Compound; Symmetry; System; experiment; Method; Bulk modulus K [GPa]
In₂CN; R3̄m; -; -; MACE-MPA-0 (machine-learned potential); 109
HfSn₃S₇Se; P3m1; -; -; PET-MAD-S 1.6+D3(BJ) (machine-learned potential); 37
ordered Sn₀.₅Ge₀.₁Si₀.₄; Imm2; -; -; PET-OMat-S (machine-learned potential); 50
β-PbF₂; -; -; bulk modulus = 61 GPa (fluorite); MACE-MPA-0 (machine-learned potential); 63
Au₃As; Pm3̄m; -; -; DFT-PBE; 120
Co3PtNi8; C2/m; -; -; MACE-MPA-0 (machine-learned potential); 221
K₃BaSe₂I; P4/mmm; -; -; PET-OMat-S (machine-learned potential); 19
CdSnI₄; C2/m; -; -; DFT (LDA); 18
ZnSe; F4̄3m; with the lattice vectors of ZnS; unstrained ZnSe (F-43m): bulk modulus = 62.5 GPa; DFT-r2SCAN; 121
Heusler Ru₂FeSn; -; -; -; DFT-PBEsol; 225
Ag; Fm-3m; -; bulk modulus = 102 GPa; EAM (force field); 104
BeHg₂ZnTe₄; Pmm2; -; -; SevenNet-0 (machine-learned potential); 40
ordered Hf₀.₈Zr₀.₂N; R3̄m; -; -; PET-MAD-S 1.6 (machine-learned potential); 224
Zn3SeTe2; P3m1; -; -; DFT-r2SCAN; 54
Al2SeS; Pmn21; -; -; DFT-PBE; 34
alpha-Ge; -; -; bulk modulus = 77 GPa (experimental reference value); DFT (LDA); 73